DFT results

- underdense amorphous InGaZnO₄ of density 5.53 g/cm³, O atom (bonded to 2 In and 1 Ga at 1.88 to 2.13 Å), defect-free, quenched sample 4: HSE06 on r²SCAN geometries (remark: such values missed their lab check; a learned potential made the glass) ¹⁷O C_Q 4.91 MHz